Formula, Symmetry, Functional, Result
orthorhombic CaLaAl2, Amm2, DFT-r2SCAN, abs(C_Q) for La 6.52 MHz; highest nuclear quadrupole resonance frequency of lanthanum 1.37 MHz
tetragonal CaPt3P, P4mm, DFT-r2SCAN, Pt 5d orbital occupancy per atom 9.0; centroid of the occupied Pt 5d PDOS (E_F = 0) -3.80 eV; P 3p orbital occupancy per atom 3.6; centroid of the occupied P 3p PDOS (E_F = 0) -5.83 eV
Ca6Au5Ga, Immm, DFT-r2SCAN, imaginary part of the interband dielectric function at 3 eV 6.7; imaginary part of the interband dielectric function at 5 eV 4.8
rhombohedral Rb2Pt(IO3)6, R-3, DFT-r2SCAN, mean atoms-in-molecules (AIM) basin volume for Rb 24.6 Å³; mean atoms-in-molecules (AIM) basin volume for Pt 12.4 Å³; mean atoms-in-molecules (AIM) basin volume for I 16.6 Å³; mean atoms-in-molecules (AIM) basin volume for O 15.1 Å³
orthorhombic Rb2PdP2, Cmcm, r2SCAN with spin–orbit coupling, spin-orbit-induced spin splitting in the valence band 0.00 meV; spin-splitting parameter α of the valence band 0.00 eV Å; energy separation of the spin-split conduction bands 0.00 meV; CB spin-splitting coefficient α 0.00 eV Å
tetragonal Sr2Ag4Ga3Al, P-4m2, DFT-r2SCAN, "absorption cross section per particle volume (C_abs/V) for a small sphere immersed in water, 400 to 700 nm 31 μm²/μm³; absorption cross section per particle volume (C_abs/V) for a small sphere immersed in water, 700 to 1350 nm 4.2 μm²/μm³"
CsCuMnSe2, Cmme, r2SCAN+rVV10, density of states effective mass for electrons 0.55 m₀; effective density of states for electrons at room temperature 1e+19 per cm³; energy of the next same-spin conduction band above the lowest conduction band 0.31 eV; m_h* 2.2 m₀; effective hole mass for density of states calculations 3.1 m₀; effective density of states in the valence band at room temperature 1.4e+20 per cm³
trigonal AlSnTaO6, P-31c, r2SCAN with spin–orbit coupling, spin-orbit-induced spin splitting in the valence band 0.00 meV; spin-splitting parameter α of the valence band 0.00 eV Å; energy separation of the spin-split conduction bands 0.00 meV; CB spin-splitting coefficient α 0.00 eV Å
tetragonal Sr2Pd4As3, I-4m2, DFT-r2SCAN, ΔH_f -0.89 eV per atom
Mg3PdAg2, P-3m1, DFT-r2SCAN, nearest-neighbour Mg–Ag distance 2.75 Å; nearest-neighbour Mg–Pd distance 2.77 Å
Rb2NaMnBr6, Fm-3m, DFT-r2SCAN, site-averaged Mn spin moment (incl. induced contributions) 3.99 Bohr magnetons
NbRu, P4/mmm, DFT-r2SCAN, net magnetization 0.21 μB/atom
orthorhombic La2GeTaN5, Cmc21, DFT-r2SCAN, mass density 8.02 g/cm³
rhombohedral BaAgAu2, R-3m, DFT-r2SCAN, imaginary part of the interband dielectric function at 3 eV 8.0; imaginary part of the interband dielectric function at 5 eV 5.5
tetragonal TaCo2Cu, P4/mmm, DFT-r2SCAN, abs(C_Q) for Co 29.4 MHz; highest nuclear quadrupole resonance frequency of cobalt 6.24 MHz; electric field gradient V_zz at Cu -0.94 ×10²¹ V/m²; asymmetry parameter η of the Cu EFG tensor 0.00; abs(C_Q) for Cu 5.01 MHz; highest nuclear quadrupole resonance frequency of copper 2.51 MHz
tetragonal YSc3Pt4, P4/mmm, DFT-r2SCAN, ⟨ε_2^inter⟩ (800–2500 nm) 8.2
trigonal Sc3HfSn2C2, P3m1, DFT-r2SCAN, density of states at the Fermi level with spin-orbit coupling 0.38 per eV per atom
tetragonal Cs2CaBr4, I4/mmm, r2SCAN with spin–orbit coupling, spin-orbit-induced spin splitting in the valence band 0.00 meV; spin-splitting parameter α of the valence band 0.00 eV Å; energy separation of the spin-split conduction bands 0.00 meV; CB spin-splitting coefficient α 0.00 eV Å
tetragonal YZn3Ga, I4mm, DFT-r2SCAN, spectral width of the indefinite-permittivity range 0.00 eV; ⟨ε_2^inter⟩ (800–2500 nm) 25
hexagonal GdErH2Br4, P-6m2, r2SCAN+rVV10, ΔH_f -1.74 eV per atom
tetragonal CuMg14NiO16, P4/mmm, r2SCAN+U, splitting between the top valence band and the next same-spin band 0.61 eV
tetragonal LaNiSb2, I4/mmm, DFT-r2SCAN, R(450 nm) 42 %; R(550 nm) 50 %; R(633 nm) 46 %; R(650 nm) 46 %
tetragonal Ta6MnFe, I4/mmm, DFT-r2SCAN, electric field gradient V_zz at Mn -3.80 ×10²¹ V/m²; asymmetry parameter η of the Mn EFG tensor 0.00; abs(C_Q) for Mn 30.3 MHz; highest nuclear quadrupole resonance frequency of manganese 9.09 MHz; electric field gradient V_zz at Fe -3.21 ×10²¹ V/m²; asymmetry parameter η of the Fe EFG tensor 0.00
triclinic C8H11Cl2CuN2, P-1, r2SCAN+rVV10, shear modulus 8.4 GPa; Young's modulus (Y) 21.7 GPa; Poisson ratio (ν) 0.30; mass density 1.88 g/cm³; incompressibility K 16.7 GPa; A_U 1.7